DFT results

SevenNet-l3i5 (machine-learned potential) run on In4AgNi (P4/mmm, tetragonal) finished: lowest q = 0 optical phonon frequency ν_opt (minus sign if imaginary) = 52.82 cm-1